DFT results

crystal	case	theory	alloy formation energy referenced to the corresponding AsN and SbN sheets [meV per atom]
SbAs3N4	2D form	PET-OMat-S (machine-learned potential)	6.862